Simulation summary

| crystal | case | functional | remark | lower limit of log10 of the uptake rate on Ru(0001) over that on hydroxylated Si3N4 (150 °C) | lower limit of log10 of the uptake rate on Ru(0001) over that on hydroxylated Si3N4 (250 °C) | lower limit of log10 of the uptake rate on Ru(0001) over that on hydroxylated Si3N4 (350 °C) | upper limit of log10 of the uptake rate on Ru(0001) over that on hydroxylated Si3N4 (150 °C) | upper limit of log10 of the uptake rate on Ru(0001) over that on hydroxylated Si3N4 (250 °C) | upper limit of log10 of the uptake rate on Ru(0001) over that on hydroxylated Si3N4 (350 °C) |
|---|---|---|---|---|---|---|---|---|---|
| clean Ru(0001) vs. β-Si₃N₄(0001) (6.0 OH/nm², 6.0 NH/nm²) | initial uptake of RuO4 with no inhibitor, precursor at 10 Pa | transition-state theory on r2SCAN+rVV10 (no better than guessing on published processes) | this method missed its lab check on sticking probabilities; first steps on ideal surfaces, not a film's selectivity; the limits are for a further step that takes 1 s or no time; the slab has a lower form; this approach missed its lab check on selectivity; uptake on Ru(0001) may be too high | 12.8 | 11.0 | 9.7 | 23.3 | 22.0 | 21.0 |